First-principles data

Task: estimate the PET-OMat-S (machine-learned potential) result for MgZn5Se2Te4 in No. 156.
Answer: volume 28.3 Å³ per atom

Q: What does LDA give for Co4Pt5Cu in No. 123?
A: The volume is 12.7 Å³ per atom.